tetragonal ordered AlSb0.5As0.5 [P-4m2, tetragonal], molybdenum interstitial, alloy with an ordered atomic arrangement | HSE06 hybrid DFT | distance from the Mo atom to its nearest neighbour, Al (charge +2): 2.71 Å | distance from the Mo atom to its nearest neighbour, Al (charge +1): 2.66 Å | distance from the Mo atom to its nearest neighbour, Al (charge 0): 2.63 Å